Computed values

regular C-C bond with added 2 H near the interface of SiO2 on the polar faces of 4H-SiC (model 4), at a depth of 1.1 Å in 4H-SiC, measured from interface 1 between its Si face (0001) and SiO₂ | HSE (remark: one site in one model; the defect moves or rebonds away from this site) | net spin moment (charge state +2) 0.00 μB
gaseous NiCl(OH), name: chloro(hydroxo)nickel | r2SCAN-D4//ωB97X-D3(BJ) (remark: not checked against measurements) | vertical ionization energy 10.33 eV | adiabatic ionization energy 10.29 eV | vertical electron affinity 1.87 eV | adiabatic electron affinity 2.05 eV | anion vertical detachment energy 2.29 eV